DFT results

With r²SCAN+rVV10, we obtain for La3AuN in P4/mbm a CIE 1976 lightness of 77, a CIELAB red-green coordinate a* of -1, a CIELAB b* of 8 and a C* (CIELAB color) of 9.

With DFT-r2SCAN, we obtain for Y5RhGa2 in Pbam a CIE 1976 lightness of 78, a CIELAB red-green coordinate a* of -1, a CIELAB b* of 10 and a C* (CIELAB color) of 10.

Calculations on Y4Sn2N in I4/mmm, No. 139 with DFT-r2SCAN yield a CIE 1976 lightness of 73, a CIELAB red-green coordinate a* of -1, a CIELAB b* of 13 and a C* (CIELAB color) of 13.

Calculations on CsLuAgTe3 in Cmcm with r²SCAN+rVV10 yield a CIE 1976 lightness of 46, a CIELAB red-green coordinate a* of -3, a CIELAB b* of -16 and a C* (CIELAB color) of 17.

With DFT-r2SCAN, we obtain for SmCo4B in P6/mmm a CIE 1976 lightness of 80, a CIELAB red-green coordinate a* of 1, a CIELAB b* of 3 and a C* (CIELAB color) of 3.

Calculations on EuZrAs2 in R-3m with DFT-r2SCAN yield a CIE 1976 lightness of 70, a CIELAB red-green coordinate a* of -3, a CIELAB b* of 8 and a C* (CIELAB color) of 8.

With DFT-r2SCAN, we obtain for Sc3IrAl3Ge2 in P-62m, No. 189 a CIE 1976 lightness of 75, a CIELAB red-green coordinate a* of 1, a CIELAB b* of 1 and a C* (CIELAB color) of 1.

Calculations on BaPd6Si4 in P-6m2, No. 187 with DFT-r2SCAN yield a CIE 1976 lightness of 72, a CIELAB red-green coordinate a* of 3, a CIELAB b* of 0.00 and a C* (CIELAB color) of 3.

Calculations on HfCuAu4 in C2/m, No. 12 with DFT-r2SCAN yield a CIE 1976 lightness of 71, a CIELAB red-green coordinate a* of 1, a CIELAB b* of -5 and a C* (CIELAB color) of 6.

With r²SCAN+rVV10, we obtain for Cs2PdAuBr6 in I4/mmm, No. 139 a CIE 1976 lightness of 59, a CIELAB red-green coordinate a* of 6, a CIELAB b* of 27 and a C* (CIELAB color) of 27.

With DFT-r2SCAN, we obtain for Ba2Au3Al in Pmm2, No. 25 a CIE 1976 lightness of 74, a CIELAB red-green coordinate a* of 1, a CIELAB b* of 4 and a C* (CIELAB color) of 4.

With DFT-r2SCAN, we obtain for NbMnIrGa in F-43m a CIE 1976 lightness of 77, a CIELAB red-green coordinate a* of -4, a CIELAB b* of 4 and a C* (CIELAB color) of 6.